compound  symmetry  system  functional  remark  result
Ca2Sc2Sb2P  I4/mmm  neutral Ca vacancy, 35-atom cell  DFT (LDA)  -  density of states within about 0.4 eV of the Fermi level 0.523 states/eV per atom
In₂AlPdPt₂Zr₃  Amm2  -  MS-B86bl  -  density of states within about 0.4 eV of the Fermi level 0.385 states/eV per atom
Ba2LuWO6  Fm-3m  -  r²SCAN+SOC  -  density of states within about 0.4 eV of the Fermi level 0.323 states/eV per atom
Sn₅Cu₂AgAu₄  P3m1  Ga(Au) defect (site 2 of 4), on 1 of 12 sublattice sites  DFT-r2SCAN  -  density of states within about 0.4 eV of the Fermi level 0.366 states/eV per atom
Co₄YBaP₄  P4/mmm  Vac(Y)× defect, 40 atoms/cell  DFT-PBEsol  -  density of states within about 0.4 eV of the Fermi level 0.737 states/eV per atom; spin polarisation near the Fermi level 6.26 %; net spin moment of the cell 2.382 μB; largest spin moment on one atom 0.160 μB
CdTa₅Se₁₂  Cm  pair arrangement: intermediate  HSE06+D3(BJ)  -  density of states within about 0.4 eV of the Fermi level 0.395 states/eV per atom
ordered Ga₀.₅Al₀.₅Bi  R3m  Vac(Ga)× defect, 28 atoms/cell  HSE12s  -  density of states within about 0.4 eV of the Fermi level 0.288 states/eV per atom
CoSiGe  F4̄3m  -  SOGGA11  -  density of states within about 0.4 eV of the Fermi level 0.512 states/eV per atom; energy of mixing from CoSi2 and CoGe2 in the Fm-3m structure 39.08 meV/atom
NiIrBaAs₂  I4̄m2  Vac(Ni)× defect, 25 atoms/cell  DFT-HSE06  -  density of states within about 0.4 eV of the Fermi level 0.599 states/eV per atom
Sn3Ge4Si5  P1  -  LAK  -  density of states within about 0.4 eV of the Fermi level 0.044 states/eV per atom
A15 IrNb₃  -  Pb(Nb) defect, on 1 of 24 sublattice sites  DFT-r2SCAN  -  density of states within about 0.4 eV of the Fermi level 0.664 states/eV per atom
Sn₈InCuAu₆  P3̄m1  Al(Sn) defect (site 2 of 4), on 1 of 24 sublattice sites  DFT-PBEsol  doubtful  density of states within about 0.4 eV of the Fermi level 0.354 states/eV per atom
Nb₃Te₄  P6₃/m  Mo(Nb) defect, on 1 of 12 sublattice sites  DFT-HSE06  -  density of states within about 0.4 eV of the Fermi level 0.248 states/eV per atom
GaFe₃Si₂  P6/mmm  -  DFT-PBEsol  -  density of states within about 0.4 eV of the Fermi level 0.617 states/eV per atom; spin polarisation near the Fermi level -51.94 %; shear modulus (Hill average) 104.2 GPa; Young's modulus (Hill average) 261.9 GPa; elastic constant C11 344.5 GPa; elastic constant C12 130.0 GPa
SnPt₅Sb  P4/mmm  In(Sb) defect, on 1 of 4 sublattice sites  DFT-PBEsol  -  density of states within about 0.4 eV of the Fermi level 0.320 states/eV per atom
Mo₃S₃I  R3̄  Vac(Mo)× defect, 28 atoms/cell  DFT-PBEsol  -  density of states within about 0.4 eV of the Fermi level 0.451 states/eV per atom